compound & system & functional & remark & infrared intensity per cell for polarization perpendicular to the surface [km/mol] \\
\hline
α-cristobalite SiO$_2$(101) surface with 4.9 single silanol groups per nm² & band of the Mo-O stretch of O bonded to Mo (mixed with the Si-O stretch of O bonded to Mo and Si; the higher in wavenumber of 2 such; one mode per cell) at the reacting site after the step O-MoOCl3* + H → O-MoOCl2* + HCl (earlier: MoOCl4 binds at O-H and loses Cl as HCl), 1.6 nm² cell & PBEsol & not checked against measurements; the product may have lower forms & 120 \\